Simulation summary

According to HSE06 hybrid DFT, Si on Ga's site next to interstitial O in InGaZnO4 [P2/m] (Ga and Zn ordered in rows, charge 0, spin 1/2, about C1 symmetry, nucleus: Zn with 5 O at 2.00 to 2.28 Å, 2.36 Å from the atom with the most spin) (remark: this charge is never the stable one) has an eQV_zz/h (⁶⁷Zn) of -9.75 MHz, an EFG asymmetry parameter η of 0.29, a site spin magnetisation (Voronoi-cell integration) of 0.011 electrons, a l = 0 projected spin population in the atom's PAW sphere of -0.002 electrons and a Nd↑ − Nd↓ in the atom's PAW sphere of 0.011 electrons.
According to HSE06 hybrid DFT, C on O's site in wurtzite ZnO [P63mc] (charge +1, spin 3/2, about C3v symmetry, nucleus: Zn with 3 O at 1.93 Å and 1 C at 2.17 Å, 2.17 Å from the atom with the most spin) (remark: this charge is never the stable one) has an eQV_zz/h (⁶⁷Zn) of 36.0 MHz, an EFG asymmetry parameter η of 0.00, a site spin magnetisation (Voronoi-cell integration) of 0.103 electrons, a l = 0 projected spin population in the atom's PAW sphere of -0.001 electrons, a l = 1 component of the spin population in the atom's PAW sphere of 0.034 electrons and a Nd↑ − Nd↓ in the atom's PAW sphere of 0.049 electrons.